Q: What does GGA-PBEsol give for tetragonal Pd3Cu2 (space group No. 123)?
A: The volume per atom is 13.3 Å^3/atom.

Q: What does vdW-DF-cx give for monoclinic Nb2W2Mo3 (space group No. 12) (remark: doubtful: it includes the strain energy of another functional's geometry)?
A: The E_form is -0.08 eV atom⁻¹.

Q: What does vdW-DF-cx give for tetragonal Sc4AgCu (space group No. 123)?
A: The magnetic moment per atom is 0.00 Bohr magnetons per atom.

Q: What does HSE06 give for the (010) face of orthorhombic Pb3SeTe2 (space group No. 59) (d_slab = 12.7 Å)?
A: The calculated electronic band gap is 1.47 eV.